Calculated properties

## fluorinated monoclinic HfO2(001), with 7.6 bridging F per nm², surface Hf atom (bonded to 4 O and 2 F, and to O of the adsorbate; 1.1 Å below the adsorbate-free surface's top heavy atom) beside intact adsorbed N2O, coverage 0.95 per nm²
r²SCAN ΔSCF on r²SCAN+rVV10 geometries results
remark: its lab check passed, but had no case like this; one of several forms of this termination; the surface is metastable, as it has a lower form; its calibration, in a metal, may not carry over; less sure for a transition metal in a compound
Hf 4f7/2 core ionization energy (relative to the vacuum level of the surface with no adsorbate, calibrated using one experimental peak): 22.76 eV

## β-Si3N4(0001) termination carrying 6.0 NH2 + 6.0 NH per nm², Hf atom (in Cl5H5HfN3Si2; bonded to 3 N, and to 4 N of the surface) of the adsorbed product of the step Hf-N-H* + Si2Cl6 → Hf-N-Si(SiCl3)Cl2* + HCl (earlier: HfCl4 binds at N-H and loses Cl as HCl, then NH3 replaces the grafted group's Cl with NH2, releasing HCl (three times); SiCl3 = trichlorosilyl), surface coverage 0.67 nm⁻²
r²SCAN ΔSCF on r²SCAN+rVV10 geometries results
remark: its lab check passed, but had no case like this; its calibration, in a metal, may not carry over; the product may have lower forms; less sure for a transition metal in a compound
Hf 4f7/2 core ionization energy (relative to the vacuum level of the surface with no adsorbate, calibrated using one experimental peak): 19.45 eV